compound	system	method	remark	quadrupole coupling C_Q of ¹⁷O [MHz]	field-gradient asymmetry η
low-density amorphous structure of InGaZnO4 at 5.53 grams per cubic centimetre	O atom (bonded to 1 In and 3 Zn; 3.86 Å from the defect) at an O vacancy holding one H (charge +1; as H on metal; the missing O was bonded to 1 Ga and 3 Zn; nearest metals Ga at 1.9 Å, Zn at 2.1 Å, Zn at 2.7 Å, Zn at 3.3 Å and Zn at 3.4 Å)	DFT (r2SCAN)	such values missed their lab check; a learned potential made the glass; the sign means little, as η is near 1	-3.19	0.97